Calculated properties

r2SCAN+rVV10 gives Y3GaSe6 (Cmc2_1) an average Bader charge of Y of 1.97 e, an average Bader charge of Ga of 1.08 e and an average Bader charge of Se of -1.17 e.

r2SCAN gives CaEuPb2 (P4/mmm) an average Bader charge of Ca of 1.32 e, an average Bader charge of Eu of 1.17 e and an average Bader charge of Pb of -1.24 e.

r2SCAN gives Ca5IrAu2 (Pbam) an average Bader charge of Ca of 1.29 e, an average Bader charge of Ir of -2.66 e and an average Bader charge of Au of -1.90 e.

r2SCAN+rVV10 gives Y2ScSb3 (C2/m) an average Bader charge of Y of 1.72 e, an average Bader charge of Sc of 1.61 e and an average Bader charge of Sb of -1.68 e.

r2SCAN predicts that Fe2Co (P4/mmm) has an average Bader charge of Fe of 0.13 e and an average Bader charge of Co of -0.26 e.

r2SCAN gives Ba2MgAu3As4 (P-4m2) an average Bader charge of Ba of 1.36 e, an average Bader charge of Mg of 1.60 e, an average Bader charge of Au of -0.55 e and an average Bader charge of As of -0.67 e.

r2SCAN predicts that ErMo2SbO9 (C2/c) has an average Bader charge of Er of 2.34 e, an average Bader charge of Mo of 2.75 e, an average Bader charge of Sb of 2.02 e and an average Bader charge of O of -1.10 e.

r2SCAN+rVV10 gives Li2YNpTe4 (P2/m) an average Bader charge of Li of 0.91 e, an average Bader charge of Y of 1.86 e, an average Bader charge of Np of 1.65 e and an average Bader charge of Te of -1.33 e.

r2SCAN gives NbSe4 (P4/mcc) an average Bader charge of Nb of 1.58 e and an average Bader charge of Se of -0.39 e.

r2SCAN+rVV10 predicts that C6H4F8N2P4 (P-1) has an average Bader charge of C of 0.11 e, an average Bader charge of H of 0.09 e, an average Bader charge of P of 2.34 e, an average Bader charge of N of -1.88 e and an average Bader charge of F of -0.83 e.

r2SCAN+rVV10 predicts that CsCuZnTe2 (Cmme) has an average Bader charge of Cs of 0.79 e, an average Bader charge of Cu of 0.14 e, an average Bader charge of Zn of 0.60 e and an average Bader charge of Te of -0.76 e.

r2SCAN+U gives Rb3CaNi2F9 (P-3m1) an average Bader charge of Rb of 0.90 e, an average Bader charge of Ca of 1.66 e, an average Bader charge of Ni of 1.49 e and an average Bader charge of F of -0.82 e.

r2SCAN predicts that SrCa6Rh (C2/c) has an average Bader charge of Sr of 0.40 e, an average Bader charge of Ca of 0.58 e and an average Bader charge of Rh of -3.86 e.

r2SCAN+U+rVV10 gives K4TlMn3Br12 (Im-3m) an average Bader charge of K of 0.90 e, an average Bader charge of Tl of 0.87 e, an average Bader charge of Mn of 1.36 e and an average Bader charge of Br of -0.71 e.

r2SCAN predicts that elpasolite Rb2NaYF6 (Fm-3m) has an average Bader charge of Rb of 0.91 e, an average Bader charge of Na of 0.90 e, an average Bader charge of Y of 2.34 e and an average Bader charge of F of -0.84 e.

r2SCAN gives famatinite Cu3SbS4 (I-42m) an average Bader charge of Cu of 0.56 e, an average Bader charge of Sb of 1.43 e and an average Bader charge of S of -0.78 e.